Computed values

* orthorhombic TaW [Cmmm, orthorhombic]: AM05 density of states within about 0.2 eV of the Fermi energy 0.680 states/eV per atom, average Fermi velocity 6.941 10⁵ m/s
* trigonal C2HfSi [P3m1, trigonal]: DFT-PBEsol calculated band gap 0.83 eV
* zircon LuO4V, +1.5% uniaxial deformation along [001]: DFT-PBE calculated smallest valence-to-conduction band gap at the same k-point 2.856 eV; vs experimental value: unstrained LuO4V (I41/amd): band gap = 3.8 eV (single crystal)
* monoclinic S3TeZn4 [Cm, monoclinic]: DFT-PBEsol (remark: doubtful) hole conductivity effective mass (directional harmonic mean) 0.324 m0
* orthorhombic O4SiSn [F222, orthorhombic], (001) biaxial strain, ε = -1%: MACE-MPA-0 (machine-learned potential) E(ε) − E(0) 0.760 meV per atom, average in-plane normal stress (+ tensile, − compressive) -0.685 GPa
* rhombohedral Cl12Cs4GeTi [R-3m, rhombohedral]: PET-OMat-S (machine-learned potential) Voigt–Reuss–Hill shear modulus 4.34 GPa, isotropic Young's modulus in the Voigt–Reuss–Hill (VRH) scheme 11.17 GPa, elastic stiffness constant C11 15.11 GPa, elastic stiffness constant C12 6.00 GPa, elastic stiffness constant C13 5.34 GPa, elastic stiffness constant C33 15.47 GPa
* monoclinic CoPt3Si4Zr4 [Pm, monoclinic]: DFT-r2SCAN (remark: doubtful: it includes the strain energy of another functional's geometry) formation enthalpy -1.13 eV per atom
* HfSSe [P2/m], +2.25% biaxial strain in the (100) plane: rVV10 calculated band gap 0.53 eV
* tetragonal CdHgTe2 [P-4m2, tetragonal], (100) biaxial strain, ε = -1%: Stillinger-Weber (force field) E(ε) − E(0) 1.502 meV per atom, average in-plane normal stress (+ tensile, − compressive) -0.715 GPa
* cubic Fe [Fm-3m, cubic], (001) biaxial strain, ε = -0.8%: EAM (force field) E(ε) − E(0) 0.479 meV per atom, average in-plane normal stress (+ tensile, − compressive) -0.860 GPa
* orthorhombic As4BSc2Y [Pmmm, orthorhombic], P = 5 GPa: DFT-r2SCAN calculated band gap 0.00 eV
* K2MgPbO4 [F-43m]: MACE-MPA-0 (machine-learned potential) (remark: without LO-TO splitting) top zone-centre optical mode 780 cm^-1
* rhombohedral C2HfN3Ti4 [R3m, rhombohedral], (0001) biaxial strain, ε = +0.5%: vdW-DF2 calculated band gap 0.00 eV
* tetragonal Ga8LaMn4 [I4/mmm, tetragonal]: PW91 density of states within about 0.4 eV of the Fermi energy 0.578 states/eV per atom, near-E_F spin polarization -17.42 %, highest spin magnetic moment among all atomic sites 2.288 μ_B
* hexagonal Ag5Sr2Zn5 [P6mm, hexagonal]: RPBE calculated band gap 0.00 eV
* cubic Al3InN4 [Pm-3m, cubic], P = 6 GPa: DFT (LDA) (remark: without LO-TO splitting) top zone-centre optical mode 781 cm^-1